Simulation summary

W2NbSi6(001) surface [C2/m], 9.0 Å slab by PBEsol -> density of states within about 0.2 eV of the Fermi level 0.525 states/eV per atom
CdI2-type NiO2, neutral vacancy on the O sublattice (VO), 27-atom supercell by HSE03 -> theoretical widest gap near the Fermi level 0.902 eV, theoretical gap between filled and empty levels 0.902 eV
WIrO5 [Amm2], Ta replacing W (TaW), 1/4 substitution by optB86b-vdW (remark: doubtful: it includes the strain energy of another functional's geometry) -> substitution energy -2.61 eV
Ag6CuLiO4 [I222] by PBE -> mean distance from Cu to its 4 nearest neighbours 2.114 Å
ordered Ta0.75Nb0.25N [Cmm2], neutral vacancy on the Nb sublattice (VNb), vs. pure elements, 32 atoms/cell by PBE -> formation energy 3.41 eV
ZnBeO2(110) surface [I-42d], 7.5 Å slab by PBEsol -> mean distance to the nearest neighbour 1.677 Å, distance between the film's outermost nuclei 6.359 Å, shortest distance between two atoms 1.531 Å
Ta, (111) film, about 10 Å thick, with Ti for the outermost Ta by PBE -> mean distance to the nearest neighbour 2.713 Å, height between the outermost atoms 8.202 Å, distance from a replaced site to the nearest atom of the rest of the film 2.645 Å
Zr2CN [P4/mmm], neutral vacancy on the Zr sublattice (VZr) (next to 6 N), 48-atom supercell by PBE -> mean outward shift of the defect site's first shell of neighbours 0.096 Å, largest shift of a host atom 0.115 Å
GeSi5 [P3m1], Al replacing Ge (AlGe) (site 2 of 2), 1/6 substitution by PBE -> substitution energy 0.64 eV
LaSi2TaO8(100) surface [I-4m2], 10.3 Å slab by PBEsol -> theoretical smallest direct gap 3.144 eV
PbLi2GeS4(100) surface [I-42m], 16.2 Å slab by HSE06@PBE -> theoretical smallest direct gap 2.878 eV
Mg4PdZn [C2/m] by PET-OMat-S (machine-learned potential) -> formation energy -0.30 eV per atom
CsI3(001) surface [Pnma], 15.1 Å slab by HSE06@PBE -> ionization energy 6.59 eV
zinc-blende SiGe [F-43m] by HSEsol -> theoretical band gap 1.09 eV; vs expt.: Si0.5Ge0.5 (alloy, amorphous): optical gap = 1.45 eV (film, hydrogenated a-Si,Ge:H, about 50 at.% Ge, glow discharge, Tauc plot)
InSc2YN4(100) surface [I4/mmm], 4.6 Å slab by RPBE -> electron affinity 1.72 eV
Ni4Co(001) surface [C2/m], 10.5 Å slab by EAM (force field) -> surface energy 2.07 J/m²
KHS [P21/m], (010) surface, 9.7 Å film by PBE+D3 (remark: doubtful: it includes the strain energy of another functional's geometry) -> surface energy 0.33 J/m²
ordered Cd0.75Zn0.25Se0.5Te0.5 [Cmm2] by PET-MAD-S 1.6 (machine-learned potential) -> formation energy -0.67 eV per atom
ordered Cs0.5K0.5F [P4/mmm] by PBEsol -> electron effective mass 0.47 electron masses
ordered Ba0.5Sr0.5F2 [P4/mmm] by PBEsol -> density 4.741 g/cm³, mean distance to the nearest neighbour 2.547 Å, mean distance from Ba to its 8 nearest neighbours 2.625 Å, mean distance from Sr to its 8 nearest neighbours 2.531 Å
CuAl2-type FeZr2, neutral vacancy on the Fe sublattice (VFe), 24-atom supercell by PBEsol -> density of states within about 0.4 eV of the Fermi level 1.176 states/eV per atom
tetragonal LaOF by PBEsol -> lattice constant a 4.035 Å, lattice constant c 5.771 Å; vs expt.: a = 4.091, c = 5.836 Å (β)
ordered Mg0.5Zn0.5GeO3 [R3], neutral vacancy on the Ge sublattice (VGe) (site 1 of 2), 40-atom supercell by PBEsol -> net spin moment of the cell 4.001 μB, largest spin moment on one atom 0.442 μB
Al5Mo [R-3c], W replacing Mo (WMo), 12.5% W-doped by PBE -> lattice constant a 4.951 Å, lattice constant c 26.29 Å, mean distance from the doped site to its 12 nearest neighbours 2.793 Å, change in volume per atom -0.009 %
PtCoSi2(010) surface [Pmc2_1], 11.8 Å slab by PBEsol -> surface energy 2.35 J/m²
ordered Zr0.5Ti0.5Se2 [P2/m], Bi replacing Zr (BiZr), +2.4% biaxial strain in the (100) plane, 1/4 doping by r2SCAN -> density of states within about 0.4 eV of the Fermi level 0.183 states/eV per atom
MoW2Nb(010) surface [Cmm2], 4.5 Å slab by CHGNet 0.3.0 (machine-learned potential) -> surface energy 2.06 J/m²
ordered GaTe0.5Se0.5 [R3m], 2D sheet, thickness of 3 layers by LDA -> hole mass (harmonic mean over directions) 1.162 m_e
BiAu2Ag3 [R32] by LDA -> formation energy 0.07 eV per atom
GaGe2SbTe5 [P3m1], neutral Sb-on-Ge antisite (SbGe) (site 1 of 2), 36-atom supercell by LDA -> density of states within about 0.4 eV of the Fermi level 0.356 states/eV per atom
ordered Zr0.5Ti0.5Si2(010) surface [Amm2], 7.2 Å slab by LDA -> density of states within about 0.2 eV of the Fermi level 0.691 states/eV per atom
ordered MgSiAs0.5P1.5 [C2] by HSE06@PBE -> theoretical band gap 1.86 eV